First-principles data

- SrWO4 (strontium tungstate), (010)-oriented film, roughly 12 angstroms thick, using the ordered phase's crystallographic axes, outermost oxygen atoms replaced by selenium: PBEsol ⟨dNN⟩ 1.993 angstrom, thickness excluding van der Waals radii 12.34 angstrom, nearest-neighbor distance between a substituted site and the rest of the film 2.307 angstrom
- InNiO3(11-20) (space group R3c, #161), 5.2 Å slab: r²SCAN ⟨dNN⟩ 1.917 angstrom, slab thickness d between the centres of the outermost atoms 4.241 angstrom, minimum nearest-neighbour distance 1.823 angstrom
- RbMgSb(100) (space group P4/nmm, #129), 7.3 Å slab: HSE06 ⟨dNN⟩ 3.116 angstrom, slab thickness d between the centres of the outermost atoms 5.224 angstrom, minimum nearest-neighbour distance 2.756 angstrom
- BaCaAg2Zn2 (space group P-3m1), (11-20) surface, 7.0 Å film: r²SCAN ⟨dNN⟩ 2.859 angstrom, slab thickness d between the centres of the outermost atoms 4.674 angstrom, minimum nearest-neighbour distance 2.648 angstrom